## cristobalite-like GeSe₂ (space group I-42d), Hf substitutional on Ge
r²SCAN+rVV10 with HSE06 band edges results
remark: a further charge may be stable
upper limit of the stable charge-state range: 0.00 e
lowest stable charge state: -2 e

## Si(100)-(2×1) with one OH and one H on each dimer, all OH on the same side of the dimer row, etch step (*Si)2(*SiH)Si(OH) + HF(g) → (*Si)2(*SiH)SiF + H2O(g) (HF replacing OH), surface area of 1.18 nm² per cell
ωB97M-V//r²SCAN+rVV10 results
remark: r2SCAN+rVV10 missed its lab check on barriers
activation energy from the adsorbed state: 0.88 eV
apparent activation barrier relative to the separated reactants: 0.22 eV
reverse reaction barrier with the products still adsorbed: 0.97 eV

## beta-Ga₂O₃ (space group C2/m), Te substitutional on O, on O bonded to 3 Ga at 1.91 Å on average, magnetization 1 μB per cell at charge +5 and 0 μB per cell at charge +4
HISS results
remark: it has rearranged away from the named sites; one charge is never the lowest (negative U); the same atoms are lower as another defect; an unsure charge correction; such values missed their lab check
spectral width of the emission at T = 0 K (e⁻ capture, initial q = +5): 0.48 eV

## reaction HCOOH(g) + e⁻ → HOCH(g) + O⁻(g), parent molecule: formic acid
PBE0-D3(BJ)//ωB97X-D3(BJ) results
remark: not checked against measurements
thermochemical threshold at 0 K: 6.28 eV